First-principles data

[GGA-PBEsol] SrAlGaGe2 (I-4m2): bulk modulus K = 51 GPa
[MACE-MPA-0 (machine-learned potential)] K2SnNbO6 (Fm-3m): bulk modulus K = 122 GPa
[rVV10] GaSeI (P21/m): bulk modulus K = 18 GPa
[GGA-PBEsol] Ta3Nb2Mo (Cmmm): bulk modulus K = 209 GPa